DFT results

Within r2SCAN ΔSCF on r2SCAN+rVV10 geometries, a Cr atom (in C5CrO5; bonded to 5 C, and to 2 Cu of the surface) of reacted Cr(CO)6 (split into C5CrO5 (on Cu) and CO (on Cu)) on pristine copper (111) substrate (coverage 1.14 per nm²) (remark: its lab check passed, but had no case like this; its calibration, in a metal, may not carry over; other products may be lower; less sure for a transition metal in a compound) is found to have an EB(Cr 2p3/2) (EF = 0, calibrated to one experimental line) of 574.33 eV.
A Cr atom (bonded to 2 O and 2 Cl) of gaseous dichlorodioxochromium (CrO2Cl2) (isolated molecule) was studied in HSE06 ΔSCF on r2SCAN+rVV10 geometries (remark: its calibration, in a metal, may not carry over; functionals disagree widely; less sure for a transition metal in a compound), where its Cr 2p3/2 ionization potential (IP, relative to vacuum, aligned to one experimental line) equals 587.61 eV.